DFT results

SevenNet-0 (machine-learned potential) run on TaAsO5 (P4/nmm) finished: formation energy = -2.0 eV atom⁻¹
r²SCAN run on monoclinic MoW3Si8 (P2/m, no. 10), As incorporated on the Si sublattice (site 1 of 4), 12.5% As finished: average DOS within approximately ±0.4 eV of the Fermi level = 0.197 states/eV per atom
PET-OMat-S (machine-learned potential) run on hexagonal AlTi (P-6m2, no. 187), neutral Al monovacancy, 36-atom cell, Al-rich finished: formation energy = 2.4 eV
PBE run on monoclinic MoW2Si4Ge2 (C2, no. 5) finished: mixing energy relative to W2MoSi6 and W2MoGe6 in the C222 structure = 35.83 meV/atom
PET-OMat-S+D3(BJ) (machine-learned potential) run on defect chalcopyrite In2ZnSe4 finished: VRH shear modulus G = 18.71 GPa, Young's modulus (Voigt–Reuss–Hill average) = 47.48 GPa, c11 = 49.62 GPa, c12 = 28.97 GPa, c13 = 26.28 GPa, c33 = 46.30 GPa
PBE+D3(BJ) run on monoclinic TaYCl8 (P2, no. 3) finished: a = 6.233 Å, lattice constant b = 7.428 Å, lattice constant c = 6.247 Å, theoretical density = 3.290 g cm⁻³, mean nearest-neighbor separation = 2.388 Å, conventional unit cell angle β = 105.0 deg
r²SCAN run on orthorhombic WTaN2 (Imm2, no. 44), (100) slab, 7.3 Å film finished: workfunction = 4.7 eV
PET-OMAD-S (machine-learned potential) run on AlB2P2As (P3m1) finished: VRH shear modulus G = 66.59 GPa, Young's modulus (Voigt–Reuss–Hill average) = 166.7 GPa, c11 = 199.5 GPa, c12 = 58.25 GPa, c13 = 55.16 GPa, c33 = 282.1 GPa
LDA run on trigonal VWS3Se (P3m1, no. 156), neutral vanadium monovacancy, 24-atom cell, from the pure elements (remark: doubtful: it includes the strain energy of another functional's geometry) finished: formation energy = 5.4 eV
PBE run on rhombohedral B2AsSb (R3m, no. 160), (11-20) slab, 7.1 Å film finished: ionisation energy = 5.0 eV
PBE+D3 run on rhombohedral AlGaO3 (R32, no. 155), Cl incorporated on the O sublattice (site 1 of 2), 1 in 24 (remark: doubtful: it includes the strain energy of another functional's geometry) finished: substitution energy E_sub = 6.5 eV
PBE0@PBE run on orthorhombic Al3Ga2P3As2 (Imm2, no. 44) finished: theoretical band gap = 2.8 eV
HSE06@PBE run on wurtzite SiC, (10-10) slab, 13.3 Å film, hydrogen-capped finished: theoretical minimum direct energy gap = 3.990 eV [experiment: bulk SiC (3C, F-43m): smallest direct gap 6.0 eV (298 K)]
PBEsol run on monoclinic Ga2In3Sb5 (C2, no. 5), (100) slab, 5.0 Å film finished: theoretical band gap = 0.0 eV
PBEsol run on tetragonal InSc3N4 (I4/mmm, no. 139) finished: theoretical largest energy gap near the Fermi level = 0.529 eV, theoretical electronic gap between occupied and empty levels = 0.529 eV
PET-OMat-S (machine-learned potential) run on MnFeNi2Pt4 (I4/mmm) finished: formation energy = -0.3 eV atom⁻¹